TiWMn [#107], +2% biaxial strain in (110), no Poisson relaxation by PBEsol => DOS within ~0.2 eV of EF 0.449 states/eV per atom, ⟨vF⟩ 5.130 10⁵ m/s, strain energy per atom 16.59 meV per atom, average in-plane stress (tensile positive) 9.480 GPa
InNi4 [#71] by MACE-MPA-0 (machine-learned potential) (remark: doubtful: it relaxed to a cell whose proportions differ from the given one's by over 8%) => formation energy from the elements 0.0 eV/atom
Sr2Zr3O8 [#12] by PBEsol => formation energy from the elements -3.4 eV/atom
CoAl [#198] by LDA (remark: doubtful: the average over energy may be far from the value at the Fermi level itself, and can even change the other way) => DOS within ~0.2 eV of EF 0.760 states/eV per atom